According to PET-OMat-S (machine-learned potential), Al4PAs2Sb (Pmm2, no. 25) has a formation energy per atom of -0.40 eV per atom.
At the vdW-DF-cx level, Pb3Hg2S5 (C2/m, no. 12) shows a formation energy per atom of -0.57 eV per atom.
According to r²SCAN, WMoO6 (Cmm2) has a formation energy per atom of -2.21 eV per atom.
At the GGA-PBE level, BaPbSn2O6 (Pmm2, no. 25) shows a formation energy per atom of -1.77 eV per atom.
At the PET-MAD-S 1.6 (machine-learned potential) level, Ga8P3As2Sb3 (P3m1) shows a formation energy per atom of -0.32 eV per atom.
At the LDA level, Pt3TeSe5 (P3m1) (remark: doubtful: it includes the strain energy of another functional's geometry) shows a formation energy per atom of -0.40 eV per atom.
According to GGA-PBE, SnSiO4 (F-43m, no. 216) has a formation energy per atom of -1.81 eV per atom.
According to GGA-PBE, alpha-GeTe (R3m, no. 160) has a formation energy per atom of -0.09 eV per atom. Experiment gives it a formation enthalpy of -33.5 kJ/mol, or -0.174 eV/atom.
At the GGA-PBE level, Ta3MnGa2C (Fd-3m, no. 227) shows a formation energy per atom of -0.44 eV per atom.
At the GGA-PBEsol level, K5NaS3 (P-62m, no. 189) (remark: doubtful: it includes the strain energy of another functional's geometry) shows a formation energy per atom of -0.91 eV per atom.
According to GGA-PBEsol, Ga3PAs2 (P63mc, no. 186) has a formation energy per atom of -0.33 eV per atom.
At the r²SCAN level, CsLiTa2O6 (Amm2, no. 38) (remark: doubtful: it includes the strain energy of another functional's geometry) shows a formation energy per atom of -2.75 eV per atom.
According to PBE+D3(BJ), MgZnSi2O6 (R3, no. 146) (remark: doubtful: it includes the strain energy of another functional's geometry) has a formation energy per atom of -2.49 eV per atom.
At the LDA level, Ge3C (R3m, no. 160) shows a formation energy per atom of 0.57 eV per atom.
At the PBE+D3(BJ) level, PCl5 (P21/c, no. 14) shows a formation energy per atom of -0.69 eV per atom. Experimentally, PCl5 (P4/n) has a formation enthalpy of -443.5 kJ/mol (298 K).
According to LDA, CdZn6Se2Te5 (R3m, no. 160) has a formation energy per atom of -0.45 eV per atom.
At the r²SCAN level, TaPt3 (Pm-3m, no. 221) shows a formation energy per atom of -0.57 eV per atom.
At the WC level, Lu4AlNbO10 (Cc, no. 9) (remark: doubtful: it includes the strain energy of another functional's geometry) shows a formation energy per atom of -3.28 eV per atom.
At the PET-MAD-S 1.6 (machine-learned potential) level, ZrTi2Zn2Sn2 (Fmmm) shows a formation energy per atom of -0.37 eV per atom.
At the PBE+D3(BJ) level, 2H-WSSe (P63mc, no. 186) shows a formation energy per atom of -0.76 eV per atom.
At the PET-OMat-S (machine-learned potential) level, PbGe3 (P-6m2, no. 187) shows a formation energy per atom of 0.17 eV per atom.
At the GGA-PBE level, HfZrN2 (P4/mmm, no. 123) shows a formation energy per atom of -1.75 eV per atom.
According to LDA, SnSiS4 (P-4m2, no. 115) has a formation energy per atom of -0.50 eV per atom.
According to GGA-PBE, HfNbSiGe (Pmmm, no. 47) has a formation energy per atom of -0.34 eV per atom.
At the MACE-MPA-0 (machine-learned potential) level, MoRuSi (F-43m, no. 216) shows a formation energy per atom of -0.20 eV per atom.
According to GGA-PBE, MnPt2Al (Fm-3m, no. 225) has a formation energy per atom of -0.69 eV per atom.
At the GGA-PBE level, CuBi2AlSe5 (P3m1, no. 156) (remark: doubtful: it includes the strain energy of another functional's geometry) shows a formation energy per atom of -0.36 eV per atom.
At the GGA-PBEsol level, B2 TaRu (Pm-3m, no. 221) shows a formation energy per atom of -0.26 eV per atom.
At the GGA-PBEsol level, BaPbZr2O6 (P4/mmm) shows a formation energy per atom of -2.97 eV per atom.
At the r²SCAN level, ZrVMnOs (F-43m, no. 216) shows a formation energy per atom of -0.19 eV per atom.
According to LDA, ReSTe (R3m, no. 160) has a formation energy per atom of -0.10 eV per atom.
According to AM05, InSbO2S2 (Cmmm, no. 65) (remark: doubtful: it includes the strain energy of another functional's geometry) has a formation energy per atom of -0.67 eV per atom.